Task: estimate the DFT-r2SCAN result for Co3NiSn2 in P4/mmm.
Answer: largest atom-resolved magnetic moment 1.62 μ_B, μ0M 0.64 T, Fermi-level spin polarization magnitude 20 % and ferromagnetic stabilization energy relative to the lowest competing magnetic order 14 meV per magnetic atom

Task: estimate the r2SCAN+DMFT at 600 K with a fixed double counting, paramagnetic result for triclinic Ca2Fe3IrSi4 (calcium iron iridium silicide) in P1 (double counting: fixed, bands: r2scan, kelvin: 600).
Answer: charge gap of the paramagnetic DMFT solution 0.0 eV, max. long-lived local moment mz (DMFT, PM phase) 0.89 μ_B and largest unscreened (instantaneous) local moment along one axis within DMFT 1.89 μ_B